amorphous phase of InGaZnO₄ (3 K/ps quench), O atom (bonded to 2 In and 1 Zn at 1.86 to 2.09 Å), defect-free, quenched sample 1 by r2SCAN meta-GGA (remark: such values missed their lab check; a learned potential made the glass) => NQCC C_Q for ¹⁷O 5.12 MHz, EFG asymmetry parameter η 0.24